Calculated properties

crystal  symmetry  case  theory  remark  result
In3GaTe4  I-42m  (110) surface  RPBE  relaxed again to a volume 9% larger than its try's  RPBE ΔE_ads(*H) 0.93 eV; RPBE ΔE_ads(*S) 0.44 eV; difference in energy of adsorption (H minus S) at the GGA-RPBE level 0.49 eV
NbTe5  Cmcm  (010) face  RPBE  -  RPBE ΔE_ads(*H) 0.88 eV; RPBE ΔE_ads(*N) 1.77 eV; difference in energy of adsorption (H minus N) at the GGA-RPBE level -0.889 eV
TaCo2B4  Immm  (112) face  RPBE  -  RPBE ΔE_ads(*H) -0.32 eV; ΔE_OH* (RPBE) -0.62 eV; RPBE adsorption energy of H relative to that of OH 0.30 eV
B2 YIn  Pm-3m  (110) surface  RPBE  -  RPBE ΔE_ads(*H) -0.57 eV
Ni3Si  Pm-3m  (111) face  RPBE  -  RPBE ΔE_ads(*H) -0.77 eV; ΔE_OH* (RPBE) 0.08 eV; RPBE adsorption energy of H relative to that of OH -0.84 eV
Mn4Fe3Al  P4mm  (001) face, slab: large  RPBE  -  RPBE ΔE_ads(*H) -0.279 eV
ZrMoMn  Imma  (103) face  RPBE  -  RPBE ΔE_ads(*H) -0.85 eV; ΔE_OH* (RPBE) -1.899 eV; RPBE adsorption energy of H relative to that of OH 1.05 eV
BaMg2GaSi  I4mm  (103) face  RPBE  -  RPBE ΔE_ads(*H) -0.28 eV